DFT results

gaseous SnH2(NCMe)⁻ (doublet, in loosely held pieces, anion of: (acetonitrile)dihydridotin) was studied in ωB97X-D3(BJ), where its Sn Hirshfeld charge equals -0.50 e and its Hirshfeld spin population on the Sn atom equals 0.93.

Within RPBE//rev-vdW-DF2, the reaction MoO2(acac)2* + H* → MoO2(acac)* + Hacac* on Mo(110) (Hacac: acetylacetone (enol), acac: acetylacetonate) (remark: the saddle is only one stage's, and another may be higher; DFT didn't follow the whole path) is found to have an activation barrier with respect to the separately adsorbed reactants of 1.97 eV.

Within ωB97M-V//ωB97X-D3(BJ), ion-pair production in the gas phase (e + SiClI → SiI⁺ + Cl⁻ + e) (remark: not checked against measurements) is found to have a thermochemical onset at 0 K of 7.90 eV.

Within LAK + Boltzmann transport with a constant mean free path, body-centered cubic vanadium (crystal structure from r2SCAN) (remark: the same calculation in r2SCAN missed its lab check) is found to have a normal Hall coefficient at 295 K (low field, negative for n-type conduction) of 0.704 ×10⁻¹⁰ m³/C.

Within scalar-relativistic CCSD(T), a pair of neutral B and Kr atoms in vacuum (lowest-energy electronic solution found, head-on encounter, energy as ECM) (remark: not checked against measurements) is found to have a turning-point distance for a collision energy of 1000 eV of 0.3648 Å and a turning-point distance for a collision energy of 3000 eV of 0.2177 Å.

The jump of one host Lu atom into a neighboring Lu vacancy in LuSi (space group Cmcm) (3.43 Å jump with fractional vector 0, -0.28, -0.5) was studied in LAK + a wind-force scattering model (remark: the same calculation in r2SCAN missed its lab check; its sign is often wrong in transition metals), where its K (= Z*w·ρ, j ∥ jump direction, negative along the electron flow) equals -112 μΩ-cm.

wurtzite-type Al0.67Sc0.33N with gallium substituted on 33.3% of the cation sites (zero pressure, one Sc16Al16Ga16N48 SQS) was studied in LDA, where its static dielectric constant perpendicular to c at fixed strain equals 10.37 and its static dielectric constant along c at fixed strain equals 13.46.

Within PBE0-D3(BJ), gaseous IrCp(CO)(PEt3) is found to have a minimum Ir-C distance from the central atom to a ligand of 1.810 Å, a d_max(Ir-C), center to ligand of 2.288 Å, a coordination bond length Ir-P, central atom to ligand of 2.226 Å, an IAO charge on the central Ir of 0.39 e and a q(Ir) of the central atom from Bader analysis of 0.23 e.